Calculated properties

crystal  space group  functional  result
CoSmSi2  No. 63  r2SCAN meta-GGA  imaginary part of the interband dielectric function at 3 eV 12; imaginary part of the interband dielectric function at 5 eV 10
Nb3RhS6  No. 2  r2SCAN meta-GGA  imaginary part of the interband dielectric function at 3 eV 10; imaginary part of the interband dielectric function at 5 eV 8.7
Ni4MgCa5  No. 12  r2SCAN meta-GGA  imaginary part of the interband dielectric function at 0.5 eV 57; imaginary part of the interband dielectric function at 0.75 eV 35; imaginary part of the interband dielectric function at 1 eV 26; imaginary part of the interband dielectric function at 1.25 eV 19; imaginary part of the interband dielectric function at 1.5 eV 13; imaginary part of the interband dielectric function at 2 eV 11
Al5Mn2Hf  No. 139  r2SCAN meta-GGA  imaginary part of the interband dielectric function at 3 eV 17; imaginary part of the interband dielectric function at 5 eV 11
Ba5Au4In  P4/mmm  r2SCAN meta-GGA  imaginary part of the interband dielectric function at 3 eV 2.6; imaginary part of the interband dielectric function at 5 eV 5.2
Ga2Cu3Ni4  No. 164  r2SCAN meta-GGA  imaginary part of the interband dielectric function at 3 eV 8.5; imaginary part of the interband dielectric function at 5 eV 7.4
InPd2Mg3  No. 123  r2SCAN meta-GGA  imaginary part of the interband dielectric function at 3 eV 8.4; imaginary part of the interband dielectric function at 5 eV 3.6
Co3SrB2  No. 191  r2SCAN meta-GGA  imaginary part of the interband dielectric function at 0.5 eV 46; imaginary part of the interband dielectric function at 0.75 eV 33; imaginary part of the interband dielectric function at 1 eV 18; imaginary part of the interband dielectric function at 1.25 eV 23; imaginary part of the interband dielectric function at 1.5 eV 21; imaginary part of the interband dielectric function at 2 eV 14
YAsSe  I4/mmm  r2SCAN meta-GGA  imaginary part of the interband dielectric function at 0.5 eV 3.1; imaginary part of the interband dielectric function at 0.75 eV 4.6; imaginary part of the interband dielectric function at 1 eV 13; imaginary part of the interband dielectric function at 1.25 eV 7.8; imaginary part of the interband dielectric function at 1.5 eV 5.5; imaginary part of the interband dielectric function at 2 eV 4.0
Au4ZrSc3  No. 166  r2SCAN meta-GGA  imaginary part of the interband dielectric function at 3 eV 7.6; imaginary part of the interband dielectric function at 5 eV 8.0
filled β-Mn-type Ni2Mo3N  -  r2SCAN meta-GGA  imaginary part of the interband dielectric function at 3 eV 21; imaginary part of the interband dielectric function at 5 eV 9.9
Ga2Pd4Y  No. 136  r2SCAN meta-GGA  imaginary part of the interband dielectric function at 0.5 eV 75; imaginary part of the interband dielectric function at 0.75 eV 56; imaginary part of the interband dielectric function at 1 eV 34; imaginary part of the interband dielectric function at 1.25 eV 29; imaginary part of the interband dielectric function at 1.5 eV 27; imaginary part of the interband dielectric function at 2 eV 18
Fe4LuB  No. 191  r2SCAN meta-GGA  imaginary part of the interband dielectric function at 0.5 eV 62; imaginary part of the interband dielectric function at 0.75 eV 42; imaginary part of the interband dielectric function at 1 eV 41; imaginary part of the interband dielectric function at 1.25 eV 36; imaginary part of the interband dielectric function at 1.5 eV 28; imaginary part of the interband dielectric function at 2 eV 23
Sn2AlInSr3  No. 44  r2SCAN meta-GGA  imaginary part of the interband dielectric function at 0.5 eV 4.2; imaginary part of the interband dielectric function at 0.75 eV 5.0; imaginary part of the interband dielectric function at 1 eV 12; imaginary part of the interband dielectric function at 1.25 eV 10; imaginary part of the interband dielectric function at 1.5 eV 11; imaginary part of the interband dielectric function at 2 eV 16
Ti4CuN3  No. 194  r2SCAN meta-GGA  imaginary part of the interband dielectric function at 0.5 eV 68; imaginary part of the interband dielectric function at 0.75 eV 66; imaginary part of the interband dielectric function at 1 eV 54; imaginary part of the interband dielectric function at 1.25 eV 33; imaginary part of the interband dielectric function at 1.5 eV 21; imaginary part of the interband dielectric function at 2 eV 24
Pd9TaSb2  No. 123  r2SCAN meta-GGA  imaginary part of the interband dielectric function at 0.5 eV 45; imaginary part of the interband dielectric function at 0.75 eV 42; imaginary part of the interband dielectric function at 1 eV 36; imaginary part of the interband dielectric function at 1.25 eV 30; imaginary part of the interband dielectric function at 1.5 eV 33; imaginary part of the interband dielectric function at 2 eV 31